We ran r²SCAN+rVV10 on the reaction O-H* + B(NMe2)3 → O-B(NMe2)2* + HNMe2 (first ligand exchange) on α-cristobalite SiO2(101) slab with 4.9 single Si–OH groups per square nanometer of surface (1.63 nm² surface cell) (remark: so low a frequency is only rough) and found that its lower bound on the transition state's imaginary frequency is 98 cm-1.